Calculated properties

HSE06 run on monoclinic ZrO2 (space group P21/c), Ge on Zr's site next to Sc on Zr's site, charge 0, spin 1/2, about C1 symmetry, nucleus: Zr with 7 O at 2.04 to 2.33 Å, 2.17 Å from the atom with the most spin (remark: a lower, rearranged state exists) finished: quadrupole interaction constant eQV_zz/h for zirconium-91 = -37.0 MHz, ηQ = 0.48, Voronoi spin population of the atom = -0.019 electrons, s-orbital spin population in the atom's PAW sphere = -0.003 electrons, atomic p spin population ρp (PAW sphere) = -0.001 electrons, d-orbital spin population in the atom's PAW sphere = -0.014 electrons